DFT results

rev-vdW-DF2 predicts that an ordered monolayer of the sulfonic acid C4H10O3S (R-SO3H → RSO3* + H*, R = butyl, H* on a surface anion) on pristine (0001) face of the α polymorph of Al₂O₃ (3.41 molecules per nm², 2 per cell) has a gauche defect count of the molecular tails of 0 per cell, an average number of molecule–surface bonds of 1.5 per molecule and an average O–Al bond length (molecule–surface) of 1.83 angstrom.